Simulation summary

Calculations on niobium substituting for titanium in orthorhombic CuNaS<sub>3</sub>Ti in Pnma, #62 (at the defect's most favorable μ limit) with r2SCAN with HSE06 band edges yield a defect formation energy at mid-gap of 0.30 eV.
Calculations on a vacancy of As next to a vacancy of Ga in CuAu-I ordered InGaAs2 in P-4m2 (an ordered alloy) with HSE06 (remark: v_Ga can rearrange into a lower defect) yield an E<sub>bind</sub> (V<sub>As</sub><sup>+</sup> + V<sub>Ga</sub><sup>-</sup> ⇌ (V<sub>As</sub>-V<sub>Ga</sub>)<sup>0</sup>, positive means attraction) of 1.81 eV and an E<sub>bind</sub> (V<sub>As</sub><sup>+</sup> + V<sub>Ga</sub><sup>3-</sup> ⇌ (V<sub>As</sub>-V<sub>Ga</sub>)<sup>2-</sup>, positive means attraction) of 1.79 eV.